Computed values

* Ti3Nb2C3N2 [No. 160]: DFT-r2SCAN average volume per atom 10.3 Å³ per atom